DFT results

We ran harmonic transition-state theory on optB88-vdW//rev-vdW-DF2 on the bond-breaking step HCOOH* → CHOH* + oxygen adatom on ruthenium (10-15) with a preadsorbed C₂H₅ density of 5.9 nm⁻² (A = 1.35 nm²) (remark: the same calculation in rev-vdW-DF2 missed its lab check on clean surfaces' barriers; the layer rearranges into a higher form than its reference, and a lower one may exist; the layer has a lower arrangement that the search missed; the search may have missed a lower arrangement of the layer) and found that its log10 of the forward rate coefficient in s⁻¹ at 200 °C is 1.6, its log10 of the forward rate coefficient in s⁻¹ at 300 °C is 3.5 and its log10 of the forward rate coefficient in s⁻¹ at 400 °C is 4.8.
When the reaction HMe-amd* → Me-amd* + H* on Al/Cu-terminated θ-CuAl2(101) (HMe-amd: N,N'-dimethylacetamidine, Me-amd: N,N'-dimethylacetamidinate) is calculated with harmonic transition-state theory on rev-vdW-DF2 (remark: this method missed its lab check on barriers), the log10 of the forward rate coefficient in s⁻¹ at 200 °C is 6.3, the log10 of the forward rate coefficient in s⁻¹ at 300 °C is 7.3, the log10 of the forward rate coefficient in s⁻¹ at 400 °C is 8.0, the lg(k_rev/s⁻¹) at 300 °C, site-normalised, unit coverages is 3.1 and the log10 of the probability of reaction per surface impingement from the gas at 300 °C is 0.0.
We ran harmonic transition-state theory on RPBE//rev-vdW-DF2 on the reaction CH3N(C)CHCH(O)N(CH3)CH3* → CH3N(C)CHCH(O)N(CH2)CH3* + H* on Co(0001) and found that its log10 of the forward rate coefficient in s⁻¹ at 200 °C is 1.9, its log10 of the forward rate coefficient in s⁻¹ at 300 °C is 3.8, its log10 of the forward rate coefficient in s⁻¹ at 400 °C is 5.2 and its lg(k_rev/s⁻¹) at 300 °C, site-normalised, unit coverages is 5.2.
When COOH(ads) → CO(ads) + OH(ads) on Rh(100) is calculated with harmonic transition-state theory on optB88-vdW//rev-vdW-DF2 (remark: the same calculation in rev-vdW-DF2 missed its lab check on barriers; the saddle is mainly another motion than the bond's breaking), the log10 of the forward rate coefficient in s⁻¹ at 200 °C is 8.0, the log10 of the forward rate coefficient in s⁻¹ at 300 °C is 9.0, the log10 of the forward rate coefficient in s⁻¹ at 400 °C is 9.7 and the lg(k_rev/s⁻¹) at 300 °C, site-normalised, unit coverages is 1.6.
We ran harmonic transition-state theory on RPBE//rev-vdW-DF2 on CH₃OH* → CH₃O* + H* on Cp-precovered Mo(321) (2.4 Cp/nm²) (A = 1.67 nm²) (remark: the layer has a lower arrangement that the search missed; the reactant is unbound in this method, so this means little) and found that its log10 of the forward rate coefficient in s⁻¹ at 200 °C is 10.2, its log10 of the forward rate coefficient in s⁻¹ at 300 °C is 10.7 and its log10 of the forward rate coefficient in s⁻¹ at 400 °C is 11.1.
When the reaction Ir(C2H4)2(acac)* → Ir(CH3C(O)CC(CH3)O)(C2H4)2* + H* on Ir(111) precovered with 6.2 CH3 per nm² (1.61 nm² cell, acac: acetylacetonate) is calculated with harmonic transition-state theory on r2SCAN+rVV10//rev-vdW-DF2 (remark: the same calculation in rev-vdW-DF2 missed its lab check on clean surfaces' barriers; may be too fast, as any rise to the separated fragments isn't counted), the log10 of the forward rate coefficient in s⁻¹ at 200 °C is 3.4, the log10 of the forward rate coefficient in s⁻¹ at 300 °C is 4.6, the log10 of the forward rate coefficient in s⁻¹ at 400 °C is 5.5 and the log₁₀ of the reaction probability per gas-surface collision at 300 °C, without blocking by the layer is -6.6.
When adsorbed Mo(PF₃)₅ splitting into adsorbed Mo(PF₃)₄ and PF₃ on tetragonal MoSi₂(110) with Mo/Si termination is calculated with harmonic transition-state theory on RPBE//rev-vdW-DF2 (remark: only an estimate, as no saddle converged), the log10 of the forward rate coefficient in s⁻¹ at 200 °C is 7.7, the log10 of the forward rate coefficient in s⁻¹ at 300 °C is 8.5, the log10 of the forward rate coefficient in s⁻¹ at 400 °C is 9.1 and the lg(k_rev/s⁻¹) at 300 °C, site-normalised, unit coverages is -9.2.
When the reaction Pt(CH2)(CH3)(CO)2* → Pt(CH3)(CO)2* + CH2* on Pt(111) is calculated with harmonic transition-state theory on optB88-vdW//rev-vdW-DF2 (remark: the same calculation in rev-vdW-DF2 missed its lab check on barriers; a bond is so stretched that an adsorbate may be little more than its pieces; a ligand is bound by another atom than usual; the barrier may be far too high, as the path may not begin at the reactant's lowest pose), the log10 of the forward rate coefficient in s⁻¹ at 200 °C is 7.0, the log10 of the forward rate coefficient in s⁻¹ at 300 °C is 8.2 and the log10 of the forward rate coefficient in s⁻¹ at 400 °C is 9.0.
We ran harmonic transition-state theory on rev-vdW-DF2 on the reaction Cu(vtms)* → Cu* + vtms* on Al/Cu-terminated η2-CuAl(001) (axes b < c < a) (vtms: vinyltrimethylsilane, SiC5H12) (remark: this method missed its lab check on barriers; DFT didn't follow the whole path) and found that its log10 of the forward rate coefficient in s⁻¹ at 200 °C is 7.9, its log10 of the forward rate coefficient in s⁻¹ at 300 °C is 8.7, its log10 of the forward rate coefficient in s⁻¹ at 400 °C is 9.2 and its lg(k_rev/s⁻¹) at 300 °C, site-normalised, unit coverages is 7.7.
We ran harmonic transition-state theory on RPBE//rev-vdW-DF2 on H transfer from adsorbed CH₂C(CH₂)NH₂ to the Ni/Si-terminated NiSi(010) surface (unit cell with b < a < c) to give CH₂C(CH₂)NH* and H* and found that its log10 of the forward rate coefficient in s⁻¹ at 200 °C is 4.0, its log10 of the forward rate coefficient in s⁻¹ at 300 °C is 5.5, its log10 of the forward rate coefficient in s⁻¹ at 400 °C is 6.6 and its lg(k_rev/s⁻¹) at 300 °C, site-normalised, unit coverages is 3.3.
When PtCl₂(CO)₂(ads) → PtCl(CO)₂(ads) + Cl(ads) on Si-terminated PtSi(011), axes b < a < c, at an Pt precoverage of 17.7 nm⁻² (A = 1.58 nm²) is calculated with harmonic transition-state theory on RPBE//rev-vdW-DF2 (remark: the surface itself rearranges; an adsorbed state may be short-lived; may be too fast, as any rise to the separated fragments isn't counted), the log10 of the forward rate coefficient in s⁻¹ at 200 °C is 10.6, the log10 of the forward rate coefficient in s⁻¹ at 300 °C is 10.9 and the log10 of the forward rate coefficient in s⁻¹ at 400 °C is 11.2.
When the Al(C₂H₅)₃* → Al(C₂H₅)₂* + C₂H₅* step on a mixed Al/Ni-terminated NiAl(110) slab carrying 1.2 co-adsorbed iPr-amd per nm² (1.64 nm² cell, iPr-amd: N,N'-diisopropylacetamidinate) is calculated with harmonic transition-state theory on rev-vdW-DF2 (remark: this method missed its lab check on clean surfaces' barriers; the layer rearranges into a higher form than its reference, and a lower one may exist; an earlier saddle may be higher; may be too fast, as any rise to the separated fragments isn't counted), the log10 of the forward rate coefficient in s⁻¹ at 200 °C is 8.7, the log10 of the forward rate coefficient in s⁻¹ at 300 °C is 9.3 and the log10 of the forward rate coefficient in s⁻¹ at 400 °C is 9.8.